DFT results

single interstitial Au atom in a-Ta₅₀C₂₅N₂₅, relaxed from the largest voids, mean over sites
functional: r²SCAN
remark: a learned potential made the glass
Au Bader charge in the transition state for the lowest-barrier migration hop: -0.64 e
Bader volume of Au at the transition state of the easiest hop: 20.5 Å^3
magnetic moment of Au at the saddle point of the lowest-barrier hop: 0.0 μB
nearest-neighbor distance of Au at the saddle point of the lowest-barrier hop: 2.16 angstrom

indium phosphide (InP), Fᵢ, charge -1
functional: r²SCAN
direction-independent on-site spring constant k of fluorine: 4.1 eV/Å²

amorphous In-Ga-Zn-O (In:Ga:Zn = 2:1:1), In atom (bonded to 5 O; 3.42 Å from the defect) at interstitial H (charge +1; as a hydroxyl; nearest metals Ga at 2.5 Å, In at 2.6 Å, In at 2.6 Å, Zn at 2.8 Å and In at 2.9 Å)
functional: HSE06 on r2SCAN geometries
remark: such values missed their lab check, which had only other elements; a learned potential made the glass
indium-115 quadrupolar coupling C_Q: -188 MHz

abstraction TaI₅(g) + CH₃(g) → TaI₄(g) + CH₃I(g)
functional: transition-state theory with Eckart tunneling on ωB97M-V//ωB97X-D3(BJ)
remark: not checked against measurements; strong spin-orbit coupling is left out
decadic logarithm of the fraction of reactive collisions in the infinite-pressure limit at 100 °C: -4.7
decadic logarithm of the fraction of reactive collisions in the infinite-pressure limit at 200 °C: -4.4
decadic logarithm of the fraction of reactive collisions in the infinite-pressure limit at 300 °C: -4.2
decadic logarithm of the fraction of reactive collisions in the infinite-pressure limit at 400 °C: -4.1

bilayer of α-In2Se3 (fourfold side down) on α-In2Se3 (fourfold side up) in AcBbA AbBcA stacking, at +2% biaxial strain, sites lettered from the bottom, anions in capitals
functional: HSE06-D3(BJ) on r2SCAN+rVV10 geometries
remark: not checked against measurements; a layer's own planes slip at some shifts, so it may keep its form only by symmetry; sensitive to the layer spacing, which this method didn't relax
ΔE_stack vs. AcBbA BcCaB: 157.95 meV per unit cell

gaseous GeH(OH)3, name: trihydroxygermane
functional: binary-encounter-Bethe (BEB) theory on Hartree-Fock orbitals with an ωB97M-V threshold
remark: not checked against measurements
maximum total electron ionization cross section σ_max: 8.15 Å²
electron energy E_max at peak ionization cross section: 91 eV

non-crystalline SiOCN with 11 atom % H (represented by Si₄₀O₄₀N₁₈C₁₀H₁₄), one N2 molecule, at one cell's lowest site, centred 2.8 Å from the nearest atom of the undisturbed glass, closest contact N to H 2.56 Å
functional: r2SCAN on r2SCAN+rVV10 geometries
remark: not checked against measurements; the glass is a bond-switching model; for the intact gas, which may also react with the glass
energy of solution from the gas phase (negative if energetically favourable): -0.09 eV

the aqueous cleavage of the Si-C bond of SiF3-CH3 (a cluster model of a low-k organosilicate) by water, 2 further explicit waters, in pure water, an alternative to the lowest path found, associative path
functional: r2SCAN-D4/SMD//B3LYP-D4
remark: this method missed its lab check
effective activation Gibbs energy at 25 °C (maximum rise above the lowest preceding minimum, reactants included): 142.3 kJ/mol

SiOCH, modeled as methylated amorphous SiO₂ with 2.8 Si-CH₃ and 1.4 OH per nm², reaction O-H* + PCl3 → O-PCl2* + HCl, 1.45 nm² cell
functional: HSE06-D3(BJ)//r2SCAN+rVV10
remark: not checked against measurements; one patch of a glass that a learned potential made; the slab may have a lower form
reaction energy to the adsorbed products, relative to the separated reactants: -0.65 eV
E(separated products) − E(separated reactants): -0.34 eV
desorption energy E_des of the gas-phase product: 0.31 eV

tetragonal TiAlN₂ (titanium aluminum nitride) in I4₁/amd, bound H–vacancy pair, with the vacancy on the Al site,, H next to 1 N, one Ti atom moved from its own site to a site of Al, including the vacancy's formation, H taken from H2 gas, removed Al referred to the pure element
functional: PBEsol on rescaled r2SCAN geometries
remark: not checked against measurements
solution energy without ZPE correction: 1.61 eV
solution energy including r2SCAN zero-point energy: 1.78 eV

HCO_ad → CH_ad + O_ad on PtSi (011) (Si-terminated, axes b < a < c)
functional: rev-vdW-DF2
remark: this method missed its lab check
barrier height from the adsorbed reactant to the transition state: 1.27 eV

R-type BN bilayer whose stacking order changes from Ab Bc to Ab Ca as one layer slides over the other, at +2% biaxial strain, sites lettered from the bottom, anions in capitals
functional: r2SCAN+rVV10
remark: not checked against measurements
shear domain wall energy γDW from the Frenkel-Kontorova model: 0.761 eV/nm
tensile domain wall energy γDW from the Frenkel-Kontorova model: 1.174 eV/nm
domain wall (DW) width (tensile type, Frenkel-Kontorova estimate): 10.15 nm

anatase-type TiO₂ doped with 1 Ti-site Ga and 1 O-site Cl per 8 formula units, lowest arrangement found, stress-free
functional: DFT-LDA
remark: the same calculation in r2SCAN+rVV10 missed its lab check; these methods wrongly put other TiO2 phases below rutile
total-energy difference (this phase minus rutile): 49.3 meV per formula unit

gaseous IO2, name: iodine dioxide
functional: ωB97M-V//ωB97X-D3(BJ)
remark: spin-contaminated
weight of O-centered 2p orbitals in the vertical-ionization hole orbital: 66 %
weight of I-centered 5p orbitals in the vertical-ionization hole orbital: 32 %
RMS radius of the vertically ionized orbital: 1.5 angstrom

amorphous In-Ga-Zn-O (In:Ga:Zn = 1:1:4), Ga atom (bonded to 4 O at 1.83 to 1.88 Å), defect-free, quenched sample 4
functional: HSE06 on r2SCAN geometries
remark: such values missed their lab check; a learned potential made the glass
⁷¹Ga quadrupolar coupling constant C_Q: -16.5 MHz

alpha-alumina in R3̄c, Ir_Al, neutral, averaged over directions
functional: HSE06 (partly with r2SCAN force constants) + T-matrix and Boltzmann transport
remark: the same calculation in r2SCAN missed its lab check
defect concentration for a 10% reduction in lattice thermal conductivity at 300 K: 1.5e+19 cm⁻³
defect concentration for a 50% reduction in lattice thermal conductivity at 300 K: 2.6e+20 cm⁻³

SiCl₂CH₃ bound to the silicon-terminated (101̄1) face of hexagonal-phase MoSi₂
functional: optB88-vdW//rev-vdW-DF2
remark: the same calculation in rev-vdW-DF2 missed its lab check
formation energy relative to CH₄(g), SiH₄(g), HCl(g) and H₂(g): -2.29 eV

aniline adsorbed on W(110), with half a layer of O in threefold hollows (2×1), coverage 0.88 per nm², intact
functional: vdW-DF2
remark: not checked against measurements
adsorption energy E_ads (negative = exothermic): -0.98 eV

single interstitial Ba atom in a-SiO₂, charge +2, Fermi level at mid-gap, mean over cells' lowest sites
functional: r²SCAN
remark: not checked against measurements; a learned potential made the glass
formation energy in the Ba-rich limit (bulk Ba reference): -2.93 eV
incorporation energy relative to an isolated Ba atom: -4.94 eV

dissociation of adsorbed cyclo[C(CH₂CH₃)(SiCl₂)CHCHCHCH] into adsorbed EtCp and SiCl₂ on the Ni/Si-terminated (111) surface of NiSi
functional: rev-vdW-DF2
remark: a lower path, on which other bonds change too, may exist; a much lower path may exist
C-Si separation at the saddle point for the dissociating bond: 2.35 angstrom
rigid-slab imaginary frequency at the first-order saddle point, given as a positive number: 65 1/cm
net charge on the adsorbate at the saddle point (Bader partitioning): -0.53 e
zero-point energy correction to the forward activation energy: -0.03 eV

C-type yttrium oxide, Cd_Y, on the 8a site with 6 O neighbours at a mean 2.28 Å
functional: DD-RSH-CAM
remark: this charge state isn't settled
shortest Cd–O bond length, q = +1: 2.21 angstrom
off-center displacement of Cd (charge state +1): 0.35 angstrom
shortest Cd–O bond length, q = -1: 2.36 angstrom
off-center displacement of Cd (charge state -1): 0.01 angstrom
shortest Cd–O bond length, q = -3: 2.64 angstrom
off-center displacement of Cd (charge state -3): 0.76 angstrom

reaction Ti(CH3CH(CH3)OH)(CH3CH(CH3)O)2(NH)* → Ti(CH3CH(CH3)O)2(NH)* + CH3CH(CH3)OH* on N/Ti-terminated TiN(100)
functional: optB88-vdW//rev-vdW-DF2
remark: the same calculation in rev-vdW-DF2 missed its lab check
barrier height from the adsorbed reactant to the transition state: 0.50 eV

Ir(CO)₃* → Ir(CO)₂* + CO* on Ir(211)
functional: harmonic transition-state theory on r2SCAN+rVV10//rev-vdW-DF2
remark: the same calculation in rev-vdW-DF2 missed its lab check on barriers
log10 kf(200 °C) in s⁻¹: 12.1
log10 kf(300 °C) in s⁻¹: 12.3
log10 kf(400 °C) in s⁻¹: 12.4
log10 of the reverse reaction rate per site in s⁻¹ at unit coverages and 300 °C: 5.3

amorphous In-Ga-Zn-O (In:Ga:Zn = 1:1:2), Ga atom (neighbours O at 1.79, 1.84, 1.85 and 1.87 Å; nearest metal Zn at 2.63 Å), defect-free, quenched sample 6
functional: LAK ΔSCF on r2SCAN geometries
remark: not checked against measurements; a learned potential made the glass
Ga 2p XPS binding energy shift vs. the mean over Ga atoms in the defect-free film: -0.45 eV

gaseous GeH2Ph⁺, singlet, cation of: dihydrido(phenyl)germanium
functional: ωB97X-D3(BJ)
Ge–H distance (center to ligand): 1.523 angstrom
Ge–C distance (center to ligand): 1.846 angstrom
C–Ge–H angle: 121 deg
H–Ge–H valence angle: 118 deg

SiC in P63mc, 4H polytype, in biaxial tension in (10-10), equal strains in the plane, free along its normal
functional: r²SCAN
out-of-plane strain at 0.8% biaxial strain: -0.2 %
out-of-plane strain at 2% biaxial strain: -0.6 %
out-of-plane strain at 4% biaxial strain: -1.1 %
out-of-plane strain at 6% biaxial strain: -1.5 %
out-of-plane strain at 8% biaxial strain: -1.8 %
out-of-plane strain at 10% biaxial strain: -2.2 %

hexagonal palladium silicide (Pd₂Si) in P6̄2m, freestanding 0.32-nm-thick (112̄0)-oriented thin film, 5 atomic layers, unlike faces with the top one Pd-terminated and cut 0.44 Å above the next Pd layer
functional: r²SCAN
optimized spacing between layers 1 and 2, counted from the top surface: 0.555 angstrom
optimized spacing between layers 2 and 3, counted from the top surface: 0.656 angstrom
optimized spacing between layers 3 and 4, counted from the top surface: 0.057 angstrom

amorphous HfO₂ with 6.7 OH/nm², tetrakis(dimethylamido)hafnium adsorbed on a full inhibitor layer of chlorotrimethylsilane (bound by SiMe3Cl + H* → SiC3H9* + HCl; 2.5 per nm²), less one molecule per cell,, 1.19 nm² cell, gas at 10 Pa
functional: transition-state theory on rev-vdW-DF2//r2SCAN+rVV10
remark: not checked against measurements; one patch of a glass that a learned potential made; with estimated vibrations
log10 of the equilibrium fractional coverage by the intact molecule at 250 °C, ignoring reactions: -7.3

Mo2/Rh(111), lowest form found, unreacted with the surface
functional: RPBE
remark: the same calculation in r2SCAN+rVV10 missed its lab check
energy gain per atom on clustering of isolated adatoms (positive if clustering is favorable): 0.00 eV
binding energy of one atom to the rest of the adsorbed cluster, relative to an isolated adatom (positive if bound): 0.00 eV
energy per metal atom referenced to the bulk phase of the metal: 1.32 eV
average binding energy per atom of the supported cluster, free-atom reference (positive = bound): 4.34 eV

gallium arsenide (GaAs), P_Ga, charge +1, spin 1/2, about C3v symmetry, nucleus: As with 1 P at 2.42 Å and 3 Ga at 2.50 Å, 3.96 Å from the atom with the most spin
functional: PBEsol on HSE06 geometries
CQ(⁷⁵As): 140 MHz
Voronoi spin population of the atom: 0.072 electrons

reaction AlH3(N(CH3)3)* → AlH2(N(CH3)3)* + H* on Al/Sc-terminated Al3Sc(111) precovered with 6.9 Cl per nm², 1.16 nm² cell
functional: optB88-vdW//rev-vdW-DF2
remark: the same calculation in rev-vdW-DF2 missed its lab check on clean surfaces' barriers; an adsorbed state may be short-lived; it may split as it lands
barrier height from the adsorbed reactant to the transition state: 0.30 eV

single rhodium adatom on suspended monolayer GaSe without defects
functional: rev-vdW-DF2 on r2SCAN+rVV10 geometries
remark: the same calculation in r2SCAN+rVV10 missed its lab check
binding energy at the global-minimum site with respect to the free atom, positive if bound: 5.21 eV
transition-state energy relative to the isolated atom, for passage through the sheet: -2.97 eV